{"formula": "NiAgK2Br6", "sg": "R-3", "xc": "hybrid DFT (HSE06)", "calculated bandgap [eV]": 0.00}